DFT results

MgCdZnO₃ (space group P3m1, trigonal), N-for-O substitution (N_O) (next to 3 Cd and 1 Mg), 1 in 18 | DFT-LDA | net spin moment of the cell: 1.04 μB | largest spin moment on one atom: 0.719 μB
ThOSe (space group P4/nmm, tetragonal), neutral vacancy on the Se sublattice (V_Se), 24-atom cell | DFT (PBEsol) (remark: doubtful: the moment doesn't fit the electron count, so bands are partly filled on this k-mesh) | net spin moment of the cell: 0.815 μB | largest spin moment on one atom: 0.025 μB